crystal	system	theory	remark	result
Ir(111) (clean)	band of the in-plane vibration of H bonded to three Ir (the higher in wavenumber of 2 such; one mode per cell) at the reacting site after the step Ru(EtCp)2 → C14H17Ru* + H* (Ru(EtCp)2 dissociates at a C-H bond of an ethyl's CH3), 1.0 nm² cell	rev-vdW-DF2	not checked against measurements; the product may have lower forms	absolute IR intensity A per cell (E-field perpendicular to the surface) 0.0 km/mol
amorphous HfO2 surface carrying 6.7 × 10¹⁴ OH/cm²	band of the bend of OH bonded to two Hf (the 5th highest in wavenumber of 6 such; one mode per cell), 1.2 nm² cell	DFT (PBEsol)	not checked against measurements; one small patch, and a learned potential made the glass; rough, from few k-points	in-plane infrared intensity I_x + I_y per cell 84 km/mol
Q³ α-cristobalite SiO2(101) surface (4.9 SiOH nm⁻²)	band of the bend of OH bonded to Hf and Si (one mode per cell) at the reacting site after the step La-O-H* + HfCl4 → La-O-HfCl3* + HCl (earlier: LaCp3 binds at O-H and loses Cp as CpH, then H2O replaces the grafted group's Cp with OH, releasing CpH (twice)), 1.6 nm² cell	r2SCAN+rVV10	not checked against measurements; the product may have lower forms	absolute IR intensity A per cell (E-field perpendicular to the surface) 240 km/mol
clean Si(001)-2×1, with its top two layers of Ge	band of the scissor of AsH2 bonded to Ge (one mode per cell) at the reacting site after the step AsH3(g) → AsH2* + H* (at the two atoms of one dimer (bare Ge and bare Ge)), 2.4 nm² cell	r2SCAN+rVV10	not checked against measurements; the product may have lower forms	absolute IR intensity A per cell (E-field perpendicular to the surface) 0.3 km/mol
AlN(10-10) with NH2 and H coadsorbed one per site on all first-layer Al and N atoms respectively	band of the rock of CH3 bonded to N (mixed with the rock of CH3 bonded to C; the higher in wavenumber of 2 such; 3 modes per cell) at the reacting site after the step N-H* + Hf(NEtMe)4 → N-Hf(NEtMe)3* + HNEtMe, 0.9 nm² cell	DFT (PBEsol)	not checked against measurements; the product may have lower forms; rough, from few k-points	in-plane infrared intensity I_x + I_y per cell 240 km/mol
Mo(110) (clean)	band of the Zn-C stretch of CH2 bonded to C and Zn (one mode per cell) at the reacting site after the step ZnEt2 → ZnEt* + Et*, 1.1 nm² cell	DFT (PBEsol)	not checked against measurements; the product may have lower forms	absolute IR intensity A per cell (E-field perpendicular to the surface) 5.4 km/mol
Ru(0001) (clean)	band of the C-H stretch of CH3 bonded to N (the 2nd highest in wavenumber of 7 such; 2 modes per cell) at the reacting site after the step Ta(NMe2)5 → Ta(NMe2)4* + NMe2*, 1.0 nm² cell	r2SCAN+rVV10	not checked against measurements; the product may have lower forms	absolute IR intensity A per cell (E-field perpendicular to the surface) 4.8 km/mol
clean anatase TiO2(101)	band of the antisymmetric Mo-O stretch of O bonded to Mo and Ti (one mode per cell) at the reacting site after the step MoO2Cl* → MoO2* + Cl* (earlier: MoO2Cl2 dissociates at its bond to Cl), 1.2 nm² cell	r2SCAN+rVV10	not checked against measurements; the product may have lower forms	absolute IR intensity A per cell (E-field perpendicular to the surface) 1.4 km/mol
Si0.5Ge0.5(100), with OH on each dimer's Si and H on its Ge, on alternate sides of the row	band of the Mo-O stretch of O bonded to Mo and Si (mixed with the Si-O stretch of O bonded to Mo and Si; one mode per cell) at the reacting site after the step O-H* + MoO2Cl2 → O-MoO2Cl* + HCl, 1.2 nm² cell	DFT (PBEsol)	not checked against measurements; one random arrangement of the alloy; the product may have lower forms; rough, from few k-points	in-plane infrared intensity I_x + I_y per cell 540 km/mol
β-Si3N4(0001) with 6.0 NH2/nm² and 6.0 NH/nm²	band of the antisymmetric Si-N stretch of NH bonded to two Si (3 modes per cell) at the reacting site before the step N-H* + HfI4 → N-HfI3* + HI, 1.5 nm² cell	rev-vdW-DF2	not checked against measurements; less sure, as it couples to atoms that were held	absolute IR intensity A per cell (E-field perpendicular to the surface) 9.8 km/mol
hydroxylated (0001) surface of wurtzite ZnO with 5.6 bridging OH groups per nm²	band of the antisymmetric Si-C stretch of CH3 bonded to Si (mixed with the rock of CH3 bonded to Si; 2 modes per cell) at the reacting site after the step O-H* + SiMe3(NMe2) → O-SiMe3* + HNMe2, 1.1 nm² cell	DFT (PBEsol)	not checked against measurements; the slab has an unscreened polarization field; the product may have lower forms; rough, from few k-points	in-plane infrared intensity I_x + I_y per cell 10 km/mol
hydroxylated α-Al2O3(0001) surface with 15.3 bridging OH groups per nm²	band of the Ru-C stretch of C bonded to three C and Ru (mixed with the antisymmetric Ru-C stretch of CH bonded to two C and Ru; one mode per cell) at the reacting site after the step O-H* + Ru(EtCp)2 → O-Ru(EtCp)* + EtCpH, 1.4 nm² cell	rev-vdW-DF2	not checked against measurements; the product may have lower forms	absolute IR intensity A per cell (E-field perpendicular to the surface) 0.0 km/mol